| Formula | Space group | System | Functional | Magnetization M [μB/atom] |
|---|---|---|---|---|
| YDy3Ni4Sb4 | P-43m, no. 215 | under 12 GPa pressure | HSEsol | 1.25 |